Calculated properties

Ba6Ag5 (Immm, orthorhombic); r2SCAN; net moment: 0.00 μB per atom
NaSr3GaAs2Te2 (P21/c); r2SCANh; energy of formation: -1.40 eV per atom
NiCuGe2 (Pmma, orthorhombic), (102) face, non-spin-polarized; r2SCAN; surface energy: 1.02 J/m²
AlCrSbO6 (P42nm); r2SCAN+U; largest atomic moment: 1.76 μB; magnetisation: 0.00 T; lead of parallel spins over the best other order: -2 meV per magnetic atom
Ga2TeS (Pnnm); optB86b-vdW; net moment: 0.00 μB per atom
layered α-LiAlO2, neutral O-site vacancy; r2SCAN; change of the net moment by a vacancy: 0.00 μB
Mg2AlSiSe4 (P-3m1, trigonal); HSE06; volume: 23.3 Å³ per atom
LaCo3Al3 (P4/nmm), compare: mixture; PBEsol; volume in PBEsol: 14.87 Å³ per atom; formation energy in PBEsol: -0.488 eV per atom; largest moment on an atom in PBEsol: 0.00 μB
hexagonal Laves phase MgIr2, (10-10) face; r2SCAN; surface energy: 1.99 J/m²
La3O4(NO3) (Cmmm); r2SCAN; mean surface energy of the equilibrium shape: 0.34 J/m²; share of the equilibrium shape on its main form of face: 70 %; flatness of the equilibrium shape: 1.26; elongation of the equilibrium shape: 1.54; sphericity of the equilibrium shape: 0.80; formation energy of a 5 nm particle: -2.610 eV per atom
YSn2Ge (Cmcm, orthorhombic); r2SCAN; bulk modulus: 69 GPa
Cd3TeSe2 (P3m1, trigonal); r2SCAN+rVV10; binding energy of a hydrogen-like donor: 11.1 meV; orbital radius of a hydrogen-like donor: 62.2 Å; static permittivity that screens a point charge: 10.4